Simulation summary

Compound & Space group & Case & Functional & Result \\
\hline
Y2Ag2Se3S & Cm & at 2 GPa & r²SCAN & lowest optical phonon frequency at Γ (imaginary shown as negative) 49.60 cm⁻¹; average ε∞ 7.015; static refractive index n(0) averaged over directions 2.649 \\
rhodium bismuth selenide RhBiSe & P213 & at 10 GPa & PBEsol & lowest optical phonon frequency at Γ (imaginary shown as negative) 79.70 cm⁻¹ \\
Rb3ClBr2 & P-3m1 & - & r²SCAN & lowest optical phonon frequency at Γ (imaginary shown as negative) 48.55 cm⁻¹ \\
potassium cesium lithium sulfide KCsLi2S2 & P4mm & - & PET-MAD-S 1.6 (machine-learned potential) & lowest optical phonon frequency at Γ (imaginary shown as negative) 76.16 cm⁻¹; average lattice thermal conductivity at 300 K 1.834 W m-1 K-1; in-plane (⊥ c) lattice thermal conductivity at 300 K 2.323 W m-1 K-1; c-axis component of the lattice thermal conductivity tensor at 300 K 0.857 W m-1 K-1; isotopically pure lattice thermal conductivity κ_pure at 300 K, averaged over x, y and z 1.843 W m-1 K-1 \\